According to r²SCAN (VASP), fluorite-type CoSi2 (remark: not checked against measurements) has an areal ballistic conductance for transport normal to the (001) plane of 0.788 ×10¹⁵ S/m², an areal ballistic conductance for transport normal to the (110) plane of 0.800 ×10¹⁵ S/m², an areal ballistic conductance for transport normal to the (111) plane of 0.825 ×10¹⁵ S/m² and an average Sharvin conductance per unit area over all plane orientations of 0.803 ×10¹⁵ S/m².
According to HSE06, ZrPdSb (Pnma) (DFT-r2SCAN optimised structure, b0 < a0 < c0) has an areal ballistic conductance for transport normal to the (111) plane of 0.253 ×10¹⁵ S/m².
At the RPBE level, Heusler Cu2ZrAl (Fm-3m) (remark: not checked against measurements) shows an areal ballistic conductance for transport normal to the (001) plane of 0.554 ×10¹⁵ S/m², an areal ballistic conductance for transport normal to the (110) plane of 0.590 ×10¹⁵ S/m², an areal ballistic conductance for transport normal to the (111) plane of 0.625 ×10¹⁵ S/m² and an average Sharvin conductance per unit area over all plane orientations of 0.593 ×10¹⁵ S/m².
At the LAK level, MgCuSn (F-43m) (remark: not checked against measurements) shows an areal ballistic conductance for transport normal to the (001) plane of 0.702 ×10¹⁵ S/m², an areal ballistic conductance for transport normal to the (110) plane of 0.686 ×10¹⁵ S/m², an areal ballistic conductance for transport normal to the (111) plane of 0.713 ×10¹⁵ S/m² and an average Sharvin conductance per unit area over all plane orientations of 0.701 ×10¹⁵ S/m².
According to HSE06, B2 YAu (r²SCAN geometry) has an areal ballistic conductance for transport normal to the (001) plane of 0.566 ×10¹⁵ S/m², an areal ballistic conductance for transport normal to the (110) plane of 0.628 ×10¹⁵ S/m² and an areal ballistic conductance for transport normal to the (111) plane of 0.646 ×10¹⁵ S/m².
At the LAK level, CaCu2Si2 (I4/mmm) (r²SCAN geometry) shows an areal ballistic conductance for transport normal to the (001) plane of 0.664 ×10¹⁵ S/m², an areal ballistic conductance for transport normal to the (100) plane of 0.559 ×10¹⁵ S/m², an areal ballistic conductance for transport normal to the (110) plane of 0.551 ×10¹⁵ S/m², an areal ballistic conductance for transport normal to the (101) plane of 0.586 ×10¹⁵ S/m² and an areal ballistic conductance for transport normal to the (111) plane of 0.565 ×10¹⁵ S/m².
According to r²SCAN + spin-orbit coupling, LuGe2 (Cmcm) (r2SCAN structure, axes c < a < b) has an areal ballistic conductance for transport normal to the (001) plane of 0.710 ×10¹⁵ S/m², an areal ballistic conductance for transport normal to the (100) plane of 0.606 ×10¹⁵ S/m², an areal ballistic conductance for transport normal to the (010) plane of 0.385 ×10¹⁵ S/m², an areal ballistic conductance for transport normal to the (110) plane of 0.598 ×10¹⁵ S/m², an areal ballistic conductance for transport normal to the (101) plane of 0.636 ×10¹⁵ S/m² and an areal ballistic conductance for transport normal to the (011) plane of 0.699 ×10¹⁵ S/m².
At the r²SCAN level, YIrGe (Pnma) (DFT-r2SCAN optimised structure, b0 < a0 < c0) shows an areal ballistic conductance for transport normal to the (111) plane of 0.274 ×10¹⁵ S/m².